Task: estimate the LAK on r2SCAN geometries result for an O atom (bonded to 1 In, 1 Ga and 1 Zn; 2.92 Å from the defect) at an O vacancy holding one H (charge -1; as H on metal; the missing O was bonded to 1 In, 2 Ga and 1 Zn; nearest metals Ga at 1.8 Å, In at 2.5 Å, Ga at 2.5 Å, Zn at 2.7 Å and Zn at 2.9 Å) in InGaZnO4 in a low-density amorphous state at 5.53 g/cm³ (remark: such values missed their lab check; a learned potential made the glass; it may ionize in a larger cell; metals trap two of the electrons, and in HSE06 such forms are almost never as stable as charge +1; includes a lasting rearrangement of the glass).
Answer: ¹⁷O quadrupole coupling C_Q (eQV_zz/h) -4.38 MHz